hydroxylated (101) surface of α-cristobalite SiO2, 4.9 OH nm⁻², all single silanols, reaction O-Sn(NMe2)3* + OH → O-Sn(NMe2)2(OH)* + NMe2 (ligand's substitution by a radical; following O-H* + Sn(NMe2)4 → O-Sn(NMe2)3* + HNMe2; the grafted Sn is bonded to one O of the surface), in-plane supercell area 1.63 nm² by ωB97M-V//r2SCAN+rVV10 with a CCSD(T) cluster correction (remark: not checked against measurements; the saddle may be that of another motion) → apparent activation energy (TS relative to the separated reactants) -1.64 eV, reverse barrier height with respect to the products in their adsorbed state 0.16 eV